Calculated properties

Crystal  Space group  Method  Average distance from Pb to its 2 nearest neighbors [angstrom]  Average distance from Sn to its 2 nearest neighbors [angstrom]
Rb3KZn2SnPb  Pm  HSE06  2.676  2.619